Simulation summary

formula & system & functional & remark & transition level below conduction band (+1/-1) [eV] \\
\hline
O-site F dopant in low-density a-InGaZnO4 (5.24 g/cc) & on a threefold-coordinated O site with Ga (1.81, 1.85 Å) and Zn (2.01 Å) neighbors in the pristine host & HSE06 (relaxed in HSE06) & a learned potential made the glass; not checked against measurements; one site in one model; may include the glass's own relaxation; the ion has left its site, so it's more like an interstitial near a neutral vacancy & -0.53 \\